{"formula": "oxygen-vacancy–hydrogen complex near the interface of an amorphous ZrO2 film on amorphous Al2O3", "case": "0.6 Å into the a-ZrO2 from interface 1", "xc": "TASK", "remark": "one site in one model; the glass itself may hold the carrier; the same calculation in HSE06 missed its lab check", "Et − Ev (0/-1), a-ZrO2 [eV]": 4.46}